DFT results

crystal, symmetry, system, theory, result
CsGeSbI6, P312, at 1 GPa, HSE, unit-cell parameter a 7.739 angstrom; length of lattice vector c 7.983 angstrom; density ρ 4.367 g/cm3; mean distance to the closest neighbouring atom 3.067 angstrom; shortest Sb–neighbor distance in the first coordination shell 3.008 angstrom; maximum distance from Sb to its first-shell neighbors 3.008 angstrom
tetragonal MgFePt2, P4/mmm, biaxially strained by +1% in the (001) plane, r²SCAN, unit-cell parameter a 2.881 angstrom; length of lattice vector c 7.164 angstrom; density ρ 13.13 g/cm3; mean distance to the closest neighbouring atom 2.685 angstrom; shortest Mg–neighbor distance in the first coordination shell 2.771 angstrom; maximum distance from Mg to its first-shell neighbors 2.881 angstrom
Ga6PAs4Sb, P3m1, -, r²SCAN, unit-cell parameter a 4.023 angstrom; length of lattice vector c 19.94 angstrom; density ρ 5.173 g/cm3; mean distance to the closest neighbouring atom 2.452 angstrom
cubic TaFeIrAl, F-43m, -, r²SCAN, unit-cell parameter a 6.098 angstrom; density ρ 13.36 g/cm3; mean distance to the closest neighbouring atom 2.640 angstrom